Computed values

compound  space group  case  theory  remark  result
tetragonal La2RhPdB2N2  No. 115  -  TM  -  average DOS within approximately ±0.2 eV of the Fermi level 0.294 states/eV per atom
HfCo5  F-43m  -  optB86b-vdW  -  average DOS within approximately ±0.2 eV of the Fermi level 1.358 states/eV per atom; near-EF spin polarization -71.52 %; maximum local spin moment 1.620 Bohr magnetons
V2Pt3  Immm  at 6 GPa  DFT-LDA  -  average DOS within approximately ±0.2 eV of the Fermi level 0.817 states/eV per atom
orthorhombic Ir3Co5 intermetallic  No. 25  -  mTASK  -  average DOS within approximately ±0.2 eV of the Fermi level 0.782 states/eV per atom; near-EF spin polarization -31.70 %; maximum local spin moment 2.140 Bohr magnetons
tetragonal Mn2Co4SiGe  No. 123  -  PBEsol+SOC  -  average DOS within approximately ±0.2 eV of the Fermi level 0.305 states/eV per atom; maximum local spin moment 3.043 Bohr magnetons; largest absolute orbital contribution to an atom's magnetic moment 0.027 Bohr magnetons
Hf3AuCu2Zn3  P-62m  -  HSE06 hybrid DFT  -  average DOS within approximately ±0.2 eV of the Fermi level 0.437 states/eV per atom
rhombohedral RuCo3Ni3 intermetallic  No. 160  (0001) biaxial strain, ε = +2.25%  mTASK  doubtful: the average over energy may be far from the value at the Fermi level itself, and can even change the other way  average DOS within approximately ±0.2 eV of the Fermi level 1.065 states/eV per atom
monoclinic NiAu5In4 intermetallic  No. 12  -  HSE06 hybrid DFT  -  average DOS within approximately ±0.2 eV of the Fermi level 0.354 states/eV per atom